DFT results

crystal  space group  functional  PBEsol orbital moment on the atom with the largest magnetic moment [μB]
hexagonal MnSb  -  PBEsol with spin-orbit coupling in second variation  0.050
Fe₂Ni₅Al  No. 123  PBEsol with spin-orbit coupling in second variation  0.044